First-principles data

Compound, Space group, System, Functional, Remark, γ_surf [J m⁻²], experiment
cubic Au (111) surface, Fm-3m, film 21.2 angstroms in thickness, WC, doubtful: it includes the strain energy of another functional's geometry, 0.96, "Au (fcc, Fm-3m): mean surface energy 1.4 J/m² (solid surface tension)"
beta-Sn3N4, P63/m, "(0001) surface, 6.9 Å film", PBE+D3(BJ), doubtful: it includes the strain energy of another functional's geometry, 1.63, -
Ti2SnN3Br, P4/mmm, "(110) surface, 6.5 Å film", PET-OMat-S (machine-learned potential), -, 0.05, -
monoclinic MnFe2Ni3 (001) surface, P2/m, film 18.2 angstroms in thickness, GGA-PBEsol, -, 2.51, -
tetragonal HfZrN2 (001) surface, I41/amd, film 9.1 angstroms in thickness, GGA-PBEsol, doubtful: it includes the strain energy of another functional's geometry, 1.76, -
tetragonal Sc2S2Se (100) surface, I-4m2, film 5.7 angstroms in thickness, r²SCAN, -, 0.60, -
trigonal IrPd3 (10-10) surface, P-3m1, film 4.7 angstroms in thickness, PET-OMat-S (machine-learned potential), -, 1.45, -
rhombohedral KGdO2 (11-20) surface, R-3m, film 7.0 angstroms in thickness, r²SCAN, doubtful: it includes the strain energy of another functional's geometry, 1.12, -
AuCu3Sn4, P-3m1, "(10-10) surface, 11.0 Å film", GGA-PBEsol, doubtful: it includes the strain energy of another functional's geometry, 0.94, -
rhombohedral Ta2CS (11-20) surface, R-3m, film 8.1 angstroms in thickness, r²SCAN, -, 2.15, -
trigonal In2AlNSb2 (11-20) surface, P3m1, film 6.2 angstroms in thickness, PET-OMat-S (machine-learned potential), -, 0.23, -
hexagonal VN (11-20) surface, P63/mmc, film 4.1 angstroms in thickness, PET-MAD-S 1.6 (machine-learned potential), -, 3.16, -
MoSi2-type Hf2Cu (001) surface, -, film 11.0 angstroms in thickness, r²SCAN, doubtful: it includes the strain energy of another functional's geometry, 2.78, -
trigonal InGaNAs (11-20) surface, P3m1, film 3.7 angstroms in thickness, GGA-PBE, -, -0.13, -
tetragonal MoCoNiSi6 (100) surface, I4mm, film 5.5 angstroms in thickness, GGA-PBE, doubtful: the cell's symmetry or starting geometry may have kept it from a lower structure, 1.46, -
orthorhombic Sc3InAlN5 (010) surface, Imm2, film 6.7 angstroms in thickness, vdW-DF, doubtful: it includes the strain energy of another functional's geometry, 1.04, -
hexagonal Li2Pt (11-20) surface, P6/mmm, film 12.5 angstroms in thickness, r²SCAN, doubtful: it includes the strain energy of another functional's geometry, 0.93, -
rhombohedral HfSiC2 (11-20) surface, R3m, film 6.6 angstroms in thickness, WC, doubtful: it includes the strain energy of another functional's geometry, 1.84, -
beta-Ge3N4 (0001) surface, -, film 7.7 angstroms in thickness, GGA-PBEsol, -, 2.16, -
trigonal In2NP (11-20) surface, P3m1, film 7.6 angstroms in thickness, GGA-PBEsol, -, 0.48, -
KNaH2, P4/mmm, "(110) surface, 12.8 Å film", optB88-vdW, -, 0.21, -
galena (PbS), -, "(110) slab, film 10.6 angstroms in thickness", PW91, doubtful: it includes the strain energy of another functional's geometry, 0.48, -
half-Heusler TiPtGe, F-43m, "(110) surface, 6.2 Å film", GGA-PBE, doubtful: it includes the strain energy of another functional's geometry, 1.96, -
YScAlN3, P3m1, "(11-20) surface, 9.5 Å film", MACE-MPA-0+D3(BJ) (machine-learned potential), -, 2.30, -